DFT results

Compound; Space group; Case; Functional; Remark; Result
Ta₃Nb₂Ru₅; P4/mmm; ε_biax = -3% in the (110) plane; DFT (PBEsol); -; "lattice constant a 3.038 Å; lattice constant c 16.45 Å; density ρ 13.53 g/cc; mean NN distance 2.625 Å; minimum first-shell coordination distance d_min of Ru 2.598 Å; distance from Ru to its farthest first-shell neighbor 3.169 Å"
CdHgZn₂S₄; P3m1; -; PBEsol+D3; -; electron effective mass 0.10 mₑ
HfZrSe₂Te₂; P-3m1; ε_biax = +3% in the (0001) plane; rev-vdW-DF2; -; computed energy gap 0.00 eV
NaPb3; P4/mmm; -; DFT (PBEsol); doubtful: the k-mesh, or the interpolation on it, may be too coarse; "VRH shear modulus G 8.64 GPa; polycrystalline Young's modulus (Hill) 24.10 GPa; C11 45.82 GPa; C12 38.79 GPa; C13 32.47 GPa; C33 47.32 GPa"
PbSi₃C₂Ge₂; P3m1; -; DFT (PBEsol); -; formation energy from the elements 0.16 eV/atom
TiSn₂GeO₈; Cmm2; -; DFT (PBE); -; computed energy gap 1.67 eV
LiFe₆Ge₄; R-3m; ε_biax = +1.5% in the (0001) plane; DFT (PBEsol); doubtful; ΔE vs. the undeformed cell 6.109 meV/atom
TaP (tantalum monophosphide); P-6m2; lattice parameters set to MoP values; DFT (PBE); -; "density of states N(E) averaged over approximately EF ± 0.2 eV 0.153 states/eV per atom; mean magnitude of the group velocity on the Fermi surface 4.526 10⁵ m/s"